Within r2SCAN+rVV10, an inhibitor layer of trimethoxy(propyl)silane (bound by Si(nPr)(OMe)3 + H* → SiC5H13O2* + CH4O) on wurtzite CoO(0001) with 5.7 bridging OH per nm² (a model of cobalt's native oxide) (1.40 nm² cell, 0.7 molecules per nm²) is found to have a mean d_Si-O at the adsorbate-surface interface of 1.58 angstrom, a mean d_O-Co at the adsorbate-surface interface of 2.04 angstrom, a mean Q_Bader of a molecule's largest adsorbed fragment of 0.81 e and a Δμ per cell vs. the uninhibited surface (positive for positive end outward) of -0.04 e Å.